Computed values

1. CoAgCuPd (space group P3m1): MACE-MPA-0 (machine-learned potential) bulk elastic modulus 104 GPa
2. In3Al2ScN6 (space group No. 10): PET-OMat-S (machine-learned potential) bulk elastic modulus 182 GPa
3. Pd4Te3S5 (space group R3): MACE-MPA-0 (machine-learned potential) bulk elastic modulus 61 GPa
4. Nb6AsP5 (space group Imm2): PET-OMAD-S (machine-learned potential) bulk elastic modulus 174 GPa
5. ordered Cs0.25K0.75Cl (space group No. 221): DFT-PBE bulk elastic modulus 15 GPa
6. Nb4CN2 (space group No. 119): PET-OMat-S (machine-learned potential) bulk elastic modulus 249 GPa
7. zinc-blende SiGe (space group F-43m): PET-MAD-S 1.6 (machine-learned potential) bulk elastic modulus 78 GPa
8. ZrNiSi2 (space group Pmn21): SevenNet-l3i5 (machine-learned potential) bulk elastic modulus 133 GPa